DFT results

1. cubic thallium monoselenide (space group Pm-3m): r2SCAN magnetization M 0.0 μ_B/atom
2. cubic ScTiRhPd (space group F-43m): linear response in PBEsol dimensionless e-ph coupling constant 0.98